Computed values

With DFT-PBEsol, we obtain for wurtzite Zn0.67Mg0.33O:Y with 12.5% cation-site substitution and 6.25% of cation sites vacant for charge compensation (stress-free, one quasi-random Zn23Mg16Y6O48 cell, single domain) (remark: the same calculation in r2SCAN+rVV10 missed its lab check; uncertain, as one strain is very soft) a piezoelectric strain constant d33 of 23.4 pm/V, a piezoelectric strain constant d31 of -10.2 pm/V and a piezoelectric strain constant d15 of -13.0 pm/V.
Calculations on interstitial H next to interstitial H in alpha-quartz SiO2 [P3221] (charge -1, spin 1/2, about C2 symmetry, nucleus: Si with 2 H at 1.63 Å and 4 O at 1.68 to 1.73 Å, 1.63 Å from the atom with the most spin) with r²SCAN on HSE06 geometries (remark: this charge is never the stable one; the isotropic part lacks core polarization) yield an isotropic hyperfine interaction with the ²⁹Si nucleus of 56.3 MHz and an A_dip(²⁹Si) (A∥ = A_iso + 2A_dip) of -12.2 MHz.
Calculations on an O atom (bonded to 1 In and 2 Zn; 3.11 Å from the defect) at interstitial H (charge -1; as H on metal; nearest metals In at 1.9 Å, In at 1.9 Å, Zn at 3.5 Å, Zn at 3.5 Å and In at 3.6 Å) in amorphous mixed oxide of indium, gallium and zinc in the atomic proportions 4:2:3 with DFT-r2SCAN (remark: such values missed their lab check; a learned potential made the glass; usually not the lowest form at this charge; includes a lasting rearrangement of the glass) yield a nuclear quadrupole coupling constant C_Q of ¹⁷O of 5.74 MHz and an electric field gradient asymmetry parameter of 0.59.
With a collision-limit estimate on CCSD(T)//PBE0-D3(BJ), we obtain for the gas-phase reaction AlMe2I → AlMeI + Me (remark: not checked against measurements) a log10 k∞ (s⁻¹), upper bound, 200 °C of -19.5, a log10 k∞ (s⁻¹), upper bound, 300 °C of -13.0 and a log10 k∞ (s⁻¹), upper bound, 400 °C of -8.4.
Calculations on chlorine transfer from adsorbed SiCl2 to the Si-terminated (10-11) surface of hexagonal MoSi2 to form adsorbed SiCl with RPBE//rev-vdW-DF2 (remark: not checked against measurements) yield a ΔrE for separately adsorbed species of -0.35 eV.
Calculations on the Σ = 17 [001](410) symmetrical tilt boundary in diamond cubic germanium with DFT-r2SCAN (remark: not checked against measurements) yield a work of separation W_sep to relaxed, clean crystal surfaces of 1.66 J/m^2 and an ideal work of cleavage of the bulk crystal on the GB planes of 2.23 J/m^2.
With r²SCAN+rVV10, we obtain for an isolated slab with 8 metal-atom layers built from bulk P42/nmc HfO2 in the (112) orientation (indexed on a 3.6 × 3.6 × 5.2 Å cell, with 3 H2O taken up on each face per 36 Å² cell) (remark: not checked against measurements) a bulk energy of the parent phase with respect to monoclinic P21/c bulk of 127.8 meV per cation.
With B2GP-PLYP-D3(BJ)//ωB97X-D3(BJ), we obtain for the gas-phase dissociative electron attachment e⁻ + Ir(acac)(cod) → Ir(cod)⁻ + acac (acac: acetylacetonato, cod: 1,5-cyclooctadiene) (remark: not checked against measurements) a thermodynamic threshold (T = 0 K) of 4.90 eV.
With DFT-r2SCAN, we obtain for an In atom (bonded to 5 O at 2.06 to 2.18 Å) in amorphous mixed oxide of indium, gallium and zinc in the atomic proportions 10:1:1 (defect-free, quenched sample 1) (remark: such values missed their lab check, which had only other elements; a learned potential made the glass) a ¹¹⁵In quadrupolar coupling constant C_Q of 207 MHz and an electric field gradient asymmetry parameter of 0.20.
With scalar-relativistic r²SCAN, we obtain for the isolated neutral Mo–Tl diatomic system (lowest electronic state found, the interaction energy over the bare nuclei's repulsion) (remark: not checked against measurements; lacks spin-orbit coupling, which matters here) a screening function at an interatomic distance of 1.1 Å of 0.00412, a screening function at an interatomic distance of 1.2 Å of 0.00298, a screening function at an interatomic distance of 1.3 Å of 0.00218, a screening function at an interatomic distance of 1.4 Å of 0.00160, a screening function at an interatomic distance of 1.5 Å of 0.00115 and a screening function at an interatomic distance of 1.6 Å of 0.000823.
With LAK + Landauer transport, we obtain for magnesium on the Ni sublattice at the Σ3 (112)[1-10] symmetric tilt grain boundary in NiAl with the CsCl structure (2.49 solute atoms per nm²) (remark: the same calculation in r2SCAN missed its lab check on pure metals' clean boundaries; may not be converged) a solute-induced increase in specific grain boundary resistance of 0.071 fΩ m², a specific resistance of 0.377 fΩ m², a ⟨R⟩, average electron reflection probability of 28.3 % and a specific Landauer conductance (per unit area) of 0.7496 ×10¹⁵ S/m².
Calculations on HCO(ads) → CH(ads) + O(ads) on Si-terminated TaSi2(10-12) with harmonic transition-state theory on r²SCAN+rVV10//rev-vdW-DF2 (remark: the same calculation in rev-vdW-DF2 missed its lab check on barriers; the surface itself rearranges) yield a log10 of the reverse rate constant in s⁻¹ at 300 °C, per site at unit coverages of -7.0.
Calculations on rutile TiO2 with 1 Hf for Ti in 8 formula units ((101) film clamped to the lattice of MoO2, space group P1, the ideal rutile cell's axes, single domain at 0 K and fixed strain) with DFT-PBEsol (remark: the same calculation in r2SCAN+rVV10 missed its lab check; for one orientation of the dopants; the cell is polar, so this may be a frozen ferroelectric's response; undoped rutile TiO2 comes out much too soft) yield a smallest principal component of the static permittivity tensor of 61.8, a middle principal value of the diagonalised static permittivity tensor of 141 and a maximum principal static relative permittivity of 185.
Calculations on an In atom (bonded to 6 O; 3.77 Å from the defect) at interstitial H (charge -1; as a hydroxyl; nearest metals In at 2.6 Å, In at 2.7 Å, In at 2.7 Å, Zn at 2.9 Å and Zn at 3.1 Å) in amorphous InZnO_x (In/Zn = 1/1) with LAK on r²SCAN geometries (remark: such values missed their lab check, which had only other elements; a learned potential made the glass; metals trap two of the electrons, and in HSE06 such forms are almost never as stable as charge +1; includes a lasting rearrangement of the glass) yield a ¹¹⁵In quadrupolar coupling constant C_Q of -102 MHz.
Calculations on the F_{O}–Vac_{O} pair in α-beryllium monoxide (charge +1, atom: O with 4 Be at 1.59 to 1.67 Å, 2.7 Å from the defect) with PBEsol ΔSCF on r²SCAN geometries (remark: such values missed their lab check) yield a ΔEB(O 1s) relative to the perfect crystal of 0.67 eV.
With PW6B95-D3(BJ)//ωB97X-D3(BJ), we obtain for the product complex of the gas-phase silylation Ni(acac)2 + SiH4 → Ni(SiH3)(acac) + Hacac (triplet; Hacac: acetylacetone (enol), acac: acetylacetonate) (remark: not checked against measurements; a ground state's spin is unsure) a H − H(separated reactants) at 298 K of 84.4 kJ/mol.